| Crystal | Space group | Case | experiment | Theory | Calculated band-gap energy [eV] |
|---|---|---|---|---|---|
| trigonal MgBeZnSe<sub>3</sub> | P3m1 | +1.2% shear strain between [1-100] and [0001] | - | r2SCAN+rVV10 | 2.7 |
| tetragonal aluminum nitride (AlN) | P4<sub>2</sub>/mnm | +2% biaxial strain in the (110) plane | unstrained AlN (adamantine, P63mc): band gap 6.2 eV (300 K) | B3PW91 | 5.3 |
| Rb2PdSeS | C2/m | - | - | r²SCAN | 1.2 |
| epsilon-Au<sub>3</sub>In | - | at 9 GPa | - | PBEsol | 0.0 |
| monoclinic Sn<sub>2</sub>TeS<sub>2</sub> | C2/m | - | - | HSE06 | 0.0 |
| NbWTiC3 | P3m1 | on the lattice of NbWSiC3 | - | HSE06 | 0.0 |
| zincblende magnesium selenide | - | +0.75% biaxial strain in the (111) plane | unstrained MgSe (zinc blende, F-43m): band gap 4.05 eV (300 K) | QSGW | 4.9 |
| monoclinic ordered Ta<sub>0.5</sub>Nb<sub>0.5</sub>Au<sub>5</sub> | C2/m | - | - | HSE06 | 0.0 |
| monoclinic GaSCl | P2<sub>1</sub>/m | on the lattice of AlSCl | - | r2SCAN+D3(BJ) | 3.1 |
| hexagonal SrAuAs | P-6m2 | - | - | LDA | 0.0 |
| InAlAsSb | Pmm2 | -3.6% biaxial strain in the (100) plane | - | r²SCAN | 0.7 |
| monoclinic CrCuTe<sub>4</sub> | P2/m | +1.5% biaxial strain in the (100) plane | - | HSE06 | 0.0 |
| tetragonal ordered Pt<sub>4</sub>NiZn<sub>0.5</sub>Hg<sub>0.5</sub> | I4/mmm | - | - | WC | 0.0 |
| cubic Cu<sub>3</sub>Ni | Pm-3m | - | Cu0.75Ni0.25 (alloy, Fm-3m): band gap 0 eV (metallic, no gap) | LAK | 0.0 |
| rhombohedral ScAgSeTe | R-3m | on the lattice of YAgSeTe | - | PBEsol | 0.9 |
| CrB-type VB | Cmcm | +2.4% biaxial strain in the (100) plane | unstrained VB (Cmcm): band gap 0 eV (metallic, no gap) | HSE06 | 0.0 |
| Ti2CuZn | Cmmm | - | - | r2SCAN+rVV10 | 0.0 |
| tetragonal HfScAg<sub>8</sub> | P4/m | - | - | OFR2 | 0.0 |
| ZnBeSe2 | I-42d | +1.5% shear strain between [110] and [001] | - | DD-r2SCANH | 4.0 |
| tetragonal copper aluminum diselenide (CuAlSe<sub>2</sub>) | P4<sub>2</sub>/m | +2.25% biaxial strain in the (001) plane, other dimensions held | unstrained CuAlSe2 (chalcopyrite, I-42d): band gap 2.67 eV (298 K) | r2SCANh | 3.6 |
| rhombohedral ZrNiSi<sub>4</sub> | R-3m | - | - | HSE06 | 0.0 |
| rhombohedral ZnGa<sub>4</sub>P<sub>4</sub>S | R3m | on the lattice of CdGa4P4S | - | DD-PBE0 | 2.0 |
| rhombohedral CdInPS | R3m | -2.4% uniaxial strain along [0001] | - | PBEsol0 | 2.2 |
| Rh2ZnIn | P4/mmm | -1% biaxial strain in the (110) plane | - | mBEEF | 0.0 |
| cubic Ti<sub>6</sub>AgAu | Pm-3 | - | - | HSE06 | 0.0 |
| rhombohedral LaH<sub>2</sub>Br | R-3m | - | - | r2SCAN+D3(BJ) | 2.7 |
| chalcopyrite ZnGeP2 | I-42d | +2.4% biaxial strain in the (001) plane | unstrained ZnGeP2 (chalcopyrite, I-42d): band gap 2.2 eV (298 K) | GW (G₀W₀@r2SCAN) | 1.7 |
| trigonal Hf<sub>2</sub>ZrSe<sub>4</sub>Te<sub>2</sub> | P3m1 | at 2 GPa | - | HSE06 | 0.0 |
| orthorhombic ordered Al<sub>0.75</sub>Ga<sub>0.25</sub>As<sub>0.25</sub>Sb<sub>0.75</sub> | Pmm2 | - | - | r²SCAN | 0.9 |
| HfPtSi | F-43m | +2% uniaxial strain along [001] | - | HSE06 | 1.7 |
| cubic Cs<sub>3</sub>SO<sub>4</sub>F | P-43m | - | - | LDA | 4.2 |
| monoclinic cesium hydrosulfide (CsHS) | P2<sub>1</sub>/m | on the lattice of CsHSe | - | r2SCAN0 | 5.0 |